crystal	space group	case	theory	result
PtS	P42/m, tetragonal	point defect Ca_Pt (site 1 of 3), 1 in every 16 substituted	r2SCAN	substitution energy -1.88 eV
Hf2MoPtSi2	Pmc21, orthorhombic	point defect Ga_Si (site 1 of 2), 1 in every 8 substituted	r2SCAN	substitution energy 0.83 eV
Co4NbSc	F-43m, cubic	point defect Pt_Co, 1 in every 16 substituted	PBEsol	substitution energy -0.60 eV
A15 Nb3Sn	Pm-3n	Au substituting for Sn, 1 in 8	r2SCAN	a-axis length 5.293 Å; average distance from the dopant site to its 12 nearest neighbors 2.947 Å; relative change in mean atomic volume -0.637 %
Br6Cs2U	Fm-3m, cubic	-	TPSSh	highest spin moment of any atom 2.074 μ_B
Cl3KMn	P-1, triclinic	point defect V_Cl (q = 0) (site 3 of 3), relative to the pure elements, supercell of 30 atoms	PET-OMat-S (machine-learned potential)	defect formation energy 3.45 eV
CrIr4	I4/m, tetragonal	-	MACE-MPA-0 (machine-learned potential)	shear modulus (VRH average) 206.3 GPa; isotropic Young's modulus in the Voigt–Reuss–Hill (VRH) scheme 520.1 GPa; C11 616.9 GPa; C12 220.8 GPa; C13 252.9 GPa; C33 572.3 GPa
GaNi7P2(100) surface	I4/mmm, tetragonal	film 7.2 angstroms in thickness	r2SCAN	average nearest-neighbor distance ⟨dNN⟩ 2.234 Å; film thickness measured between the outermost atomic centers 5.470 Å; shortest interatomic distance d_min 2.160 Å
ordered PbS0.5Se0.25Te0.25(10-10) surface	R-3m, rhombohedral	film 3.7 angstroms in thickness	HSE06	computed bandgap 1.09 eV
Ba3LiO9Ru2	P-3m1, trigonal	point defect Li_i (q = 0), relative to the pure elements, supercell of 30 atoms	r2SCAN+rVV10	defect formation energy -1.36 eV
Ni2PdS4	I41/amd, tetragonal	point defect V_Ni (q = 0), 28 atoms/cell	HSE06	near-Fermi-level density of states (DOS, window half-width ≈ 0.4 eV) 0.340 states/eV per atom
Ga4PBiSb2	P-42m	-	PBEsol	enthalpy of formation -0.09 eV per atom